Simulation summary

GdNiIn in P6̄2m, Hᵢ
functional: r2SCAN meta-GGA
binding energy of one added H atom: 0.80 eV
volume that one added H atom takes up: 1.8 Å³
change of the cell's net moment with one H atom added: -0.28 μB